Mn3Ni4Be2Tl in I4/mmm, tetragonal was studied in r2SCAN+rVV10, where its E(lowest non-FM order) − E(FM) equals -157 meV per magnetic atom.
Tl2Cu3Pd2PtO8 in C2/c, monoclinic was studied in r2SCAN+rVV10, where its E(lowest non-FM order) − E(FM) equals -36 meV per magnetic atom.
NiTiO2F2 in I41md, tetragonal was studied in r2SCAN+U, where its E(lowest non-FM order) − E(FM) equals -4 meV per magnetic atom.
Ni9O10 in C2/m, monoclinic was studied in r2SCAN+U, where its E(lowest non-FM order) − E(FM) equals -69.1 meV per magnetic atom.